DFT results

vdW-DF-cx gives Pd3PtCu4 (space group P4/mmm) (P4/mmm order with 50% unlike pairs) a theoretical electronic band gap of 0.00 eV.

HSE gives Ag1 La4 S7 (space group C2/m) a theoretical electronic band gap of 0.00 eV.

HSE gives C18H19I2FeN6O3S2 (space group Cc) a theoretical electronic band gap of 1.87 eV.

AK13 gives Ba2 O3 Sr1 (space group Immm) (Immm order) a theoretical electronic band gap of 3.68 eV.

evGW@r2SCAN gives K3 Te4 V1 (space group I-43m) a theoretical electronic band gap of 2.60 eV.

HSE predicts that AlPS2 (space group P2/c) has a theoretical electronic band gap of 0.00 eV.

HSE gives Hf1 Li1 Na1 O6 Te1 (space group R3) a theoretical electronic band gap of 4.91 eV.

DD-RSH-CAM predicts that ZnCdSe4 (space group P21/c) has a theoretical electronic band gap of 1.48 eV.

rev-vdW-DF2 predicts that Pt3 Se7 Te1 Zr1 (space group P3m1) (at 0.5 GPa) has a theoretical electronic band gap of 0.00 eV.

DD-r2SCANH gives Ga4Se3S (space group Cm) (Cm order with 44% unlike pairs) a theoretical electronic band gap of 2.45 eV.

HSE gives Ca2 Ni3 (space group P-3m1) a theoretical electronic band gap of 0.00 eV.

HISS gives Cu1 Hf1 Pd1 (space group I4mm) (-0.5% biaxial strain in the (110) plane) a theoretical electronic band gap of 0.00 eV.